With PBEsol, we obtain for MgAl2Se2Te2 [C2] an isotropic shear modulus μ (Hill approximation) of 16.92 GPa, an aggregate Young's modulus Y (VRH) of 43.27 GPa, a Poisson's ratio (Hill) of 0.279, a longitudinal acoustic velocity (polycrystalline average) of 3.666 km s⁻¹ and a transverse elastic wave velocity in the polycrystal of 2.030 km s⁻¹.
Calculations on NaBaSrO6At [F-43m] with PBEsol yield an isotropic shear modulus μ (Hill approximation) of 24.62 GPa, an aggregate Young's modulus Y (VRH) of 67.19 GPa, a C11 of 165.5 GPa, a C12 of 41.24 GPa and a C44 of 11.72 GPa.
Calculations on Pt3Pd5 [I-4m2] with PET-OMat-S (machine-learned potential) yield an isotropic shear modulus μ (Hill approximation) of 44.54 GPa, an aggregate Young's modulus Y (VRH) of 124.1 GPa, a C11 of 223.7 GPa, a C12 of 174.5 GPa, a C13 of 179.3 GPa and a C33 of 224.2 GPa.
With SevenNet-l3i5 (machine-learned potential), we obtain for PuTe [Pm-3m] an isotropic shear modulus μ (Hill approximation) of 18.17 GPa, an aggregate Young's modulus Y (VRH) of 49.99 GPa, a C11 of 107.7 GPa, a C12 of 46.48 GPa, a C44 of 12.64 GPa and a Poisson's ratio (Hill) of 0.375.
Calculations on AsOF [P21/c] with rev-vdW-DF2 yield an isotropic shear modulus μ (Hill approximation) of 9.36 GPa, an aggregate Young's modulus Y (VRH) of 23.60 GPa, a ΔE relative to P21 of -11.22 meV per atom and a Poisson's ratio (Hill) of 0.261.
Calculations on Nb4AgAlC2 [P-6m2] with PET-OMat-S (machine-learned potential) yield an isotropic shear modulus μ (Hill approximation) of 75.08 GPa, an aggregate Young's modulus Y (VRH) of 193.6 GPa, a C11 of 267.8 GPa, a C12 of 86.74 GPa, a C13 of 109.3 GPa and a C33 of 231.2 GPa.
Calculations on InGaAlSe3 [Cm] with PET-OMat-S+D3(BJ) (machine-learned potential) yield an isotropic shear modulus μ (Hill approximation) of 14.31 GPa, an aggregate Young's modulus Y (VRH) of 36.13 GPa and a Poisson's ratio (Hill) of 0.262.
With PET-OMat-S (machine-learned potential), we obtain for Hf3Zr3PtPd [R3] an isotropic shear modulus μ (Hill approximation) of 30.27 GPa, an aggregate Young's modulus Y (VRH) of 83.82 GPa, a C11 of 159.4 GPa, a C12 of 92.98 GPa, a C13 of 109.8 GPa and a C33 of 144.9 GPa.
With PBEsol, we obtain for Ba2CaMoO6 [I4/m] an isotropic shear modulus μ (Hill approximation) of 44.50 GPa, an aggregate Young's modulus Y (VRH) of 119.0 GPa, a C11 of 195.8 GPa, a C12 of 84.65 GPa and a C13 of 76.46 GPa.
With PET-MAD-S 1.6 (machine-learned potential), we obtain for Sn4Zn4SeSTe6 [P-1] an isotropic shear modulus μ (Hill approximation) of 21.63 GPa, an aggregate Young's modulus Y (VRH) of 54.70 GPa, a Poisson's ratio (Hill) of 0.265, a longitudinal acoustic velocity (polycrystalline average) of 3.293 km s⁻¹, a transverse elastic wave velocity in the polycrystal of 1.863 km s⁻¹ and a θ_D from the mean sound velocity of 205.9 K.
Calculations on FeIn3 [P42/mnm] with SevenNet-0 (machine-learned potential) (remark: doubtful: it relaxed to a cell whose proportions differ from the given one's by over 8%) yield an isotropic shear modulus μ (Hill approximation) of 14.50 GPa, an aggregate Young's modulus Y (VRH) of 40.14 GPa, a C11 of 80.00 GPa, a C12 of 55.06 GPa, a C13 of 47.02 GPa and a C33 of 66.78 GPa.
Calculations on KZn4P3 [R-3m] with PBEsol yield an isotropic shear modulus μ (Hill approximation) of 34.31 GPa, an aggregate Young's modulus Y (VRH) of 85.29 GPa, a C11 of 131.1 GPa, a C12 of 43.05 GPa and a C13 of 22.46 GPa.
Calculations on BaPdPO6 [P312] with PBEsol yield an isotropic shear modulus μ (Hill approximation) of 46.52 GPa, an aggregate Young's modulus Y (VRH) of 123.0 GPa, a C11 of 224.2 GPa, a C12 of 108.4 GPa, a C13 of 63.91 GPa and a C33 of 151.2 GPa.
Calculations on Na6PO5Br [F-43m] with SG4 yield an isotropic shear modulus μ (Hill approximation) of 15.60 GPa, an aggregate Young's modulus Y (VRH) of 41.43 GPa, a C11 of 59.35 GPa, a C12 of 30.66 GPa and a C44 of 16.49 GPa.
With PET-MAD-S 1.6 (machine-learned potential), we obtain for BaCaSnAs2 [Cmc21] an isotropic shear modulus μ (Hill approximation) of 20.52 GPa, an aggregate Young's modulus Y (VRH) of 52.18 GPa, a Poisson's ratio (Hill) of 0.271, a longitudinal acoustic velocity (polycrystalline average) of 3.671 km s⁻¹, a transverse elastic wave velocity in the polycrystal of 2.057 km s⁻¹ and a θ_D from the mean sound velocity of 218.1 K.
In the lab, ZrSi2 (Cmcm) shows a Young's modulus of 268 GPa (293 K). Calculations on ZrSi2 [P6422] with PET-OMat-S (machine-learned potential) yield an isotropic shear modulus μ (Hill approximation) of 76.87 GPa, an aggregate Young's modulus Y (VRH) of 190.1 GPa, a C11 of 222.4 GPa, a C12 of 53.53 GPa, a C13 of 65.35 GPa and a C33 of 277.6 GPa.
Calculations on TaPtSi [Cmcm] with PET-OMat-S (machine-learned potential) yield an isotropic shear modulus μ (Hill approximation) of 81.49 GPa, an aggregate Young's modulus Y (VRH) of 216.4 GPa, a ΔE relative to Pnma of 208.2 meV per atom, a Poisson's ratio (Hill) of 0.328, a longitudinal acoustic velocity (polycrystalline average) of 4.690 km s⁻¹ and a transverse elastic wave velocity in the polycrystal of 2.374 km s⁻¹.
Calculations on Ti2ZrCo3 [P4/mmm] with MACE-MPA-0 (machine-learned potential) yield an isotropic shear modulus μ (Hill approximation) of 44.35 GPa, an aggregate Young's modulus Y (VRH) of 121.2 GPa, a C11 of 211.6 GPa, a C12 of 121.8 GPa, a C13 of 109.5 GPa and a C33 of 258.3 GPa.
With r2SCAN, we obtain for CsBe2I5 [C2] an isotropic shear modulus μ (Hill approximation) of 6.27 GPa, an aggregate Young's modulus Y (VRH) of 15.56 GPa, a Poisson's ratio (Hill) of 0.242, a longitudinal acoustic velocity (polycrystalline average) of 2.096 km s⁻¹ and a transverse elastic wave velocity in the polycrystal of 1.223 km s⁻¹.
With rVV10, we obtain for C6N4 [P-43m] an isotropic shear modulus μ (Hill approximation) of 327.9 GPa, an aggregate Young's modulus Y (VRH) of 731.1 GPa, a ΔE relative to P21/c of -150.7 meV per atom, a Poisson's ratio (Hill) of 0.115 and a longitudinal acoustic velocity (polycrystalline average) of 15.30 km s⁻¹.
With MACE-MPA-0 (machine-learned potential), we obtain for Mo4CuPt2Ni [Amm2] an isotropic shear modulus μ (Hill approximation) of 75.16 GPa, an aggregate Young's modulus Y (VRH) of 204.1 GPa, a Poisson's ratio (Hill) of 0.358, a longitudinal acoustic velocity (polycrystalline average) of 5.133 km s⁻¹, a transverse elastic wave velocity in the polycrystal of 2.414 km s⁻¹ and a θ_D from the mean sound velocity of 332.3 K.
With PET-OMat-S (machine-learned potential), we obtain for Co2Al3 [I4/mmm] an isotropic shear modulus μ (Hill approximation) of 67.77 GPa, an aggregate Young's modulus Y (VRH) of 175.8 GPa, a C11 of 187.3 GPa, a C12 of 148.5 GPa, a C13 of 110.5 GPa and a C33 of 191.4 GPa.
With PBEsol, we obtain for TlInF6 [R-3] (on the lattice of TlGaF6) an isotropic shear modulus μ (Hill approximation) of 17.16 GPa, an aggregate Young's modulus Y (VRH) of 46.24 GPa, a C11 of 71.20 GPa, a C12 of 31.83 GPa and a C13 of 46.56 GPa.
Calculations on LaScRh2Te2 [P-4m2] with PET-OMat-S (machine-learned potential) yield an isotropic shear modulus μ (Hill approximation) of 40.18 GPa, an aggregate Young's modulus Y (VRH) of 105.2 GPa, a C11 of 150.6 GPa, a C12 of 69.00 GPa, a C13 of 57.24 GPa and a C33 of 160.9 GPa.